Calculated properties

r2SCAN+rVV10 run on CdBiAs (space group I212121) finished: volume = 28.5 A^3/atom
r2SCAN+rVV10 run on Bi2CoAlO6 (space group R3, no. 146) finished: magnetic moment per atom = 0.00 μ_B/atom